the reaction Rh(EtCp)(cod)* → Rh(cyclo[CCH2CH2CHCHCH2CH2CH])(EtCp)* + H* on Rh(211) precovered with 7.9 NH per nm², 1.78 nm² cell, cod: 1,5-cyclooctadiene by harmonic transition-state theory on rev-vdW-DF2 (remark: this method missed its lab check on clean surfaces' barriers; may be too fast, as any rise to the separated fragments isn't counted) → log10 of the forward rate constant in s⁻¹ (200 °C) 7.2, log10 of the forward rate constant in s⁻¹ (300 °C) 8.2, log10 of the forward rate constant in s⁻¹ (400 °C) 8.9
reaction Ru(acac)2(CO)2* → Ru(acac)2(CO)* + CO* on Ru(0001) precovered with 5.7 NH per nm², 1.59 nm² cell, acac: acetylacetonate by harmonic transition-state theory on optB88-vdW//rev-vdW-DF2 (remark: the same calculation in rev-vdW-DF2 missed its lab check on clean surfaces' barriers; may be too fast, as any rise to the separated fragments isn't counted) → log10 of the forward rate constant in s⁻¹ (200 °C) 9.8, log10 of the forward rate constant in s⁻¹ (300 °C) 10.2, log10 of the forward rate constant in s⁻¹ (400 °C) 10.5
loss of one H atom from adsorbed CH₃CH₂CH₂C to the Ir(100) surface, leaving CH₃CH₂CHC* and H* by harmonic transition-state theory on optB88-vdW//rev-vdW-DF2 (remark: the same calculation in rev-vdW-DF2 missed its lab check on barriers) → log10 of the forward rate constant in s⁻¹ (200 °C) 6.7, log10 of the forward rate constant in s⁻¹ (300 °C) 7.9, log10 of the forward rate constant in s⁻¹ (400 °C) 8.7, log10 of the backward rate constant in s⁻¹ (300 °C, per site at unit coverages) 6.6